First-principles data

At the r²SCAN level, an O atom (bonded to 1 In, 1 Ga and 1 Zn; 2.84 Å from the defect) at interstitial H (charge -1; as H on metal; nearest metals In at 1.8 Å, In at 2.0 Å, Ga at 2.7 Å, Zn at 2.7 Å and Zn at 3.0 Å) in amorphous InGaZnO4 (remark: not checked against measurements; a learned potential made the glass; usually not the lowest form at this charge; includes a lasting rearrangement of the glass; without the cell's charged background, about 0.2 eV higher per unit of positive charge; with the core hole its sign may differ) shows an initial-state O 1s core-level shift (CLS) from the mean O binding energy in the defect-free film of -0.55 eV and an initial-state O 1s core-level binding energy shift relative to the same atom in the defect-free structure of -0.06 eV.